Relaxed structures from a DFT study of a free-standing (011) film of 12 cation layers cut from polar orthorhombic (Pca21) HfO2; polar axis c, 1×2 cell, with 1 × (O²⁻ added on the positive face and O²⁻ taken off on the negative face) per 74 Å² cell

They can include metastable forms, forms that only their symmetry keeps from distorting, and reference structures, such as a clean host or a free molecule. Many lattices were held, and may come from another functional. Learned potentials proposed many of the starting structures, and made any amorphous part.

A film (48 Hf and 96 O atoms), relaxed in r2SCAN+rVV10:
144
Lattice="5.2247 0 0 0 14.2169 0 0 0 35" pbc="T T F"
O 0.1 5.387 6.995
O 4.056 1.668 7.486
O 4.008 8.749 7.606
O 1.305 8.84 7.707
O 1.335 2.007 7.873
Hf 5.071 3.542 7.932
Hf 0.055 7.156 7.882
Hf 0.206 0.308 8.048
O 0.892 12.486 7.989
O 3.568 11.521 8.11
Hf 0.03 10.477 8.195
O 3.172 3.935 8.5
O 3.873 6.819 9.308
Hf 2.733 8.712 9.254
O 3.941 14.041 9.315
Hf 2.839 1.806 9.388
O 0.539 4.547 9.481
O 1.29 7.097 9.542
Hf 2.476 12.472 9.475
O 1.39 0.192 9.688
Hf 2.436 5.21 9.849
O 1.607 10.487 9.773
O 4.764 2.273 9.925
O 4.434 9.763 9.897
O 2.186 3.136 10.797
O 3.86 12.177 11.088
O 3.898 5.142 11.276
Hf 5.017 6.99 11.274
Hf 5.036 14.156 11.282
Hf 0.233 3.524 11.408
O 3.216 8.08 11.423
O 1.269 12.502 11.361
Hf 0.166 10.695 11.478
O 3.218 0.768 11.568
O 1.317 5.534 11.642
O 0.703 8.669 11.972
O 0.607 1.489 12.248
O 3.977 10.432 12.948
O 4.013 3.352 12.985
Hf 2.799 12.346 12.992
Hf 2.462 1.787 13.124
Hf 2.805 5.197 13.119
Hf 2.46 8.833 13.161
O 1.397 10.746 13.212
O 4.63 13.334 13.241
O 1.365 3.661 13.309
O 4.542 6.461 13.267
O 1.982 13.962 13.844
O 1.972 6.903 13.887
O 3.876 1.534 14.715
Hf 5.085 3.389 14.822
O 3.853 8.694 14.751
Hf 5.043 10.548 14.831
Hf 0.2 14.204 14.924
O 1.28 1.842 15.04
Hf 0.183 7.12 14.971
O 1.234 8.988 15.027
O 3.281 11.686 15.017
O 3.325 4.568 15.075
O 0.683 5.113 15.575
O 0.68 12.208 15.588
O 3.989 6.892 16.518
O 4.005 13.988 16.511
Hf 2.801 1.621 16.576
Hf 2.788 8.757 16.59
Hf 2.435 5.315 16.724
Hf 2.452 12.427 16.716
O 1.384 0.064 16.812
O 4.566 2.76 16.821
O 1.38 7.194 16.829
O 4.547 9.932 16.815
O 1.945 3.314 17.342
O 1.944 10.437 17.355
O 3.857 5.085 18.279
O 3.852 12.221 18.305
Hf 5.06 6.958 18.359
Hf 5.056 14.066 18.374
Hf 0.184 3.508 18.498
Hf 0.181 10.654 18.51
O 3.296 1.014 18.6
O 1.237 5.38 18.584
O 3.313 8.135 18.578
O 1.243 12.511 18.604
O 0.691 1.53 19.136
O 0.684 8.647 19.117
O 4.001 3.305 20.081
Hf 2.783 5.15 20.114
O 4.008 10.44 20.075
Hf 2.795 12.292 20.163
Hf 2.445 1.724 20.29
O 4.549 6.316 20.342
Hf 2.457 8.872 20.25
O 1.386 3.594 20.376
O 1.392 10.719 20.367
O 4.539 13.475 20.393
O 1.952 6.855 20.846
O 1.937 13.979 20.93
O 3.875 8.636 21.807
O 3.84 1.557 21.906
Hf 5.045 3.385 21.945
Hf 0.202 7.066 21.974
Hf 5.075 10.486 21.953
O 3.28 4.553 22.131
O 1.256 8.91 22.107
Hf 0.167 14.176 22.109
O 1.217 1.841 22.197
O 3.296 11.619 22.157
O 0.704 5.083 22.659
O 0.676 12.186 22.655
O 3.989 6.797 23.516
Hf 2.809 8.758 23.643
Hf 2.764 1.617 23.732
O 3.979 13.957 23.662
Hf 2.437 5.203 23.802
Hf 2.423 12.363 23.826
O 1.401 0.016 23.933
O 1.412 7.115 23.893
O 4.47 2.939 23.983
O 4.592 9.8 23.956
O 1.895 10.35 24.439
O 1.895 3.344 24.559
Hf 5.073 6.963 25.25
O 3.841 12.051 25.332
O 3.791 5.255 25.579
O 3.355 8.098 25.583
Hf 5.016 13.925 25.586
O 3.319 1.055 25.675
O 1.27 12.418 25.702
Hf 0.024 3.454 25.813
O 1.074 5.388 25.845
Hf 0.159 10.557 25.815
O 0.652 1.501 26.15
O 0.719 8.472 26.262
Hf 2.57 5 27.203
Hf 2.513 8.757 27.232
Hf 2.779 12.234 27.184
Hf 2.317 1.62 27.267
O 3.778 3.287 27.275
O 3.933 10.252 27.256
O 4.515 13.243 27.356
O 1.491 10.563 27.485
O 1.293 3.495 27.597
O 2.686 6.84 28.005
O 2.108 14.032 27.973

A film (48 Hf and 96 O atoms), relaxed in r2SCAN+rVV10:
144
Lattice="5.2247 0 0 0 14.2169 0 0 0 35" pbc="T T F"
O 0.106 5.383 7.002
O 4.061 1.664 7.495
O 4.014 8.746 7.612
O 1.311 8.837 7.71
O 1.341 2.004 7.876
Hf 5.077 3.539 7.939
Hf 0.061 7.153 7.887
O 0.898 12.484 7.997
Hf 0.212 0.305 8.055
O 3.575 11.52 8.117
Hf 0.036 10.474 8.2
O 3.177 3.932 8.503
O 3.879 6.816 9.313
Hf 2.74 8.709 9.259
O 3.948 14.039 9.323
Hf 2.845 1.804 9.393
O 0.544 4.545 9.487
O 1.295 7.094 9.547
Hf 2.483 12.47 9.482
O 1.396 0.19 9.695
O 1.614 10.484 9.779
O 4.769 2.271 9.931
Hf 2.442 5.205 9.854
O 4.441 9.76 9.902
O 2.192 3.135 10.799
O 3.867 12.175 11.095
O 3.904 5.138 11.281
Hf 5.023 6.985 11.277
Hf 5.042 14.153 11.291
Hf 0.239 3.519 11.415
O 3.222 8.077 11.426
O 1.275 12.5 11.367
Hf 0.172 10.693 11.482
O 3.224 0.764 11.578
O 1.323 5.53 11.648
O 0.708 8.665 11.977
O 0.615 1.486 12.253
O 4.019 3.345 12.992
O 3.983 10.429 12.952
Hf 2.806 12.345 12.999
Hf 2.468 1.781 13.136
Hf 2.811 5.192 13.124
Hf 2.466 8.829 13.163
O 1.404 10.743 13.216
O 1.372 3.656 13.317
O 4.547 6.458 13.27
O 4.637 13.331 13.251
O 1.978 6.899 13.891
O 1.987 13.958 13.853
O 3.881 1.528 14.728
Hf 5.091 3.382 14.83
O 3.861 8.691 14.752
Hf 5.05 10.546 14.833
Hf 0.206 14.198 14.94
Hf 0.188 7.115 14.972
O 1.24 8.985 15.031
O 3.289 11.684 15.023
O 1.286 1.836 15.052
O 3.331 4.565 15.08
O 0.688 5.11 15.578
O 0.69 12.202 15.595
O 3.991 6.889 16.52
O 4.018 13.984 16.53
Hf 2.809 1.612 16.592
Hf 2.792 8.754 16.588
Hf 2.438 5.307 16.727
Hf 2.462 12.424 16.725
O 1.395 0.055 16.823
O 4.571 2.758 16.829
O 1.385 7.192 16.834
O 4.552 9.931 16.818
O 1.952 3.312 17.344
O 1.95 10.43 17.36
O 3.862 5.079 18.283
O 3.86 12.22 18.319
Hf 5.062 6.953 18.355
Hf 5.069 14.062 18.408
Hf 0.193 3.497 18.507
Hf 0.188 10.65 18.51
O 3.307 1.004 18.618
O 1.237 5.375 18.591
O 3.315 8.14 18.578
O 1.25 12.497 18.607
O 0.708 1.531 19.131
O 0.681 8.645 19.125
O 4.01 3.284 20.09
Hf 2.788 5.14 20.11
O 4.006 10.436 20.079
Hf 2.455 8.858 20.246
Hf 2.804 12.31 20.167
Hf 2.45 1.701 20.314
O 4.541 6.339 20.332
O 1.401 3.576 20.383
O 1.403 10.709 20.381
O 4.557 13.47 20.434
O 1.954 6.858 20.849
O 1.926 13.975 20.908
O 3.857 8.641 21.823
O 3.85 1.514 21.943
Hf 5.06 3.365 21.949
Hf 5.065 10.478 21.92
Hf 0.196 7.042 21.971
O 3.303 4.579 22.092
O 1.233 8.897 22.145
O 1.221 1.816 22.233
O 3.325 11.683 22.163
Hf 0.206 14.137 22.206
O 0.704 5.092 22.613
O 0.709 12.127 22.669
O 3.998 6.813 23.526
Hf 2.777 8.698 23.645
Hf 2.812 1.609 23.762
Hf 2.443 5.155 23.77
O 1.656 14.125 23.85
O 1.407 7.065 23.948
O 4.492 9.909 23.938
Hf 2.423 12.251 23.851
O 4.201 14.013 23.888
O 4.457 3.04 23.951
O 1.875 3.353 24.479
O 1.861 10.262 24.522
Hf 5.047 6.85 25.279
O 3.664 5.279 25.541
O 3.39 8.139 25.607
O 3.666 12.127 25.573
O 0.98 12.261 25.642
O 3.471 1.387 25.752
Hf 0.042 3.353 25.818
Hf 5.193 10.407 25.807
O 0.787 1.432 25.899
Hf 4.895 13.931 25.946
O 0.984 5.284 25.958
O 0.654 8.4 26.282
Hf 2.62 4.923 27.239
Hf 2.432 8.688 27.232
Hf 2.398 12.125 27.16
Hf 2.249 1.302 27.273
O 3.754 10.277 27.313
O 4.08 3.592 27.441
O 1.527 3.206 27.547
O 1.28 10.482 27.547
O 1.163 13.81 27.573
O 3.648 13.821 27.566
O 2.673 6.82 27.998

A film (48 Hf and 96 O atoms), relaxed in r2SCAN+rVV10:
144
Lattice="5.2247 0 0 0 14.2169 0 0 0 35" pbc="T T F"
O 0.095 5.381 7.005
O 4.048 1.661 7.498
O 4.002 8.744 7.615
O 1.299 8.834 7.712
O 1.329 2.001 7.88
Hf 5.064 3.536 7.942
Hf 0.05 7.15 7.89
O 0.885 12.481 8
Hf 0.2 0.302 8.059
O 3.562 11.516 8.121
Hf 0.024 10.471 8.203
O 3.165 3.93 8.506
O 3.867 6.814 9.316
Hf 2.728 8.706 9.262
O 3.936 14.036 9.326
Hf 2.833 1.801 9.396
O 0.532 4.543 9.489
O 1.284 7.091 9.55
Hf 2.47 12.467 9.485
O 1.385 0.187 9.698
O 1.602 10.481 9.782
O 4.757 2.269 9.934
Hf 2.43 5.203 9.857
O 4.429 9.757 9.905
O 2.18 3.133 10.802
O 3.854 12.172 11.098
O 3.892 5.136 11.284
Hf 5.011 6.983 11.28
Hf 5.03 14.15 11.294
Hf 0.228 3.517 11.417
O 3.21 8.074 11.429
O 1.263 12.497 11.37
Hf 0.16 10.69 11.486
O 3.212 0.763 11.579
O 1.311 5.528 11.651
O 0.696 8.662 11.98
O 0.603 1.484 12.255
O 4.008 3.343 12.994
O 3.971 10.426 12.955
Hf 2.794 12.342 13.002
Hf 2.456 1.779 13.137
Hf 2.8 5.19 13.126
Hf 2.454 8.827 13.167
O 1.392 10.74 13.219
O 1.36 3.653 13.319
O 4.535 6.456 13.273
O 4.625 13.329 13.253
O 1.967 6.897 13.895
O 1.975 13.956 13.854
O 3.869 1.525 14.729
Hf 5.079 3.38 14.831
O 3.849 8.69 14.756
Hf 5.039 10.544 14.837
Hf 0.195 14.195 14.941
Hf 0.177 7.114 14.976
O 1.228 8.982 15.034
O 3.277 11.681 15.026
O 1.274 1.833 15.054
O 3.32 4.564 15.081
O 0.676 5.108 15.581
O 0.678 12.2 15.597
O 3.981 6.889 16.523
O 4.006 13.98 16.531
Hf 2.797 1.61 16.592
Hf 2.781 8.753 16.592
Hf 2.427 5.307 16.728
Hf 2.45 12.42 16.729
O 1.383 0.052 16.826
O 4.558 2.756 16.829
O 1.375 7.19 16.836
O 4.542 9.928 16.823
O 1.941 3.311 17.345
O 1.938 10.429 17.363
O 3.851 5.081 18.283
O 3.847 12.214 18.323
Hf 5.051 6.955 18.359
Hf 5.057 14.056 18.406
Hf 0.18 3.497 18.504
Hf 0.177 10.645 18.517
O 3.293 1 18.616
O 1.225 5.376 18.59
O 3.305 8.141 18.583
O 1.238 12.494 18.612
O 0.691 1.529 19.129
O 0.675 8.643 19.129
O 3.994 3.286 20.083
Hf 2.774 5.144 20.107
O 4.002 10.432 20.091
Hf 2.793 12.302 20.175
Hf 2.433 1.699 20.306
O 4.529 6.341 20.337
Hf 2.449 8.855 20.257
O 1.388 3.578 20.379
O 1.396 10.703 20.387
O 4.545 13.466 20.43
O 1.94 6.858 20.853
O 1.918 13.972 20.913
O 3.847 8.637 21.838
O 3.831 1.52 21.933
Hf 5.043 3.37 21.938
Hf 5.061 10.478 21.938
Hf 0.184 7.042 21.98
O 3.288 4.583 22.087
O 1.195 1.816 22.221
O 1.225 8.893 22.154
O 3.32 11.674 22.171
Hf 0.181 14.13 22.198
O 0.698 5.09 22.611
O 0.714 12.13 22.669
O 3.985 6.799 23.542
Hf 2.776 1.61 23.735
Hf 2.765 8.708 23.661
Hf 2.433 5.152 23.768
O 4.141 13.967 23.845
O 4.429 3.053 23.936
Hf 2.436 12.29 23.858
O 1.596 14.144 23.868
O 1.393 7.062 23.962
O 4.5 9.892 23.958
O 1.855 3.36 24.484
O 1.87 10.282 24.522
Hf 5.026 6.866 25.292
O 3.652 5.257 25.583
O 3.362 8.121 25.619
O 3.685 12.138 25.584
O 3.461 1.34 25.678
O 1.002 12.283 25.653
Hf 5.191 3.35 25.815
Hf 5.209 10.434 25.819
O 0.785 1.481 25.898
Hf 4.935 13.957 25.938
O 0.935 5.283 25.972
O 0.647 8.416 26.289
Hf 2.306 1.425 27.244
Hf 2.531 4.906 27.232
Hf 2.427 8.701 27.244
Hf 2.424 12.182 27.169
O 3.775 10.261 27.316
O 3.844 3.345 27.371
O 1.308 10.516 27.545
O 1.238 13.885 27.544
O 1.354 3.262 27.575
O 3.713 13.862 27.559
O 2.626 6.798 27.995
